[DFT (r2SCAN)] cubic Si (elemental silicon) (Fd3̄m), substitutional Pd on the Si site at the 90° Shockley partial dislocation, Burgers vector 1/6⟨112⟩, line along ⟨110⟩, glide plane (111), core structure: glide set, with the single-period reconstruction, one defect per 15.4 Å of line (remark: this method missed its lab check): binding energy to the dislocation (positive if they attract, charge 0) = 1.74 eV, binding energy to the dislocation (positive if they attract, charge -1) = 1.76 eV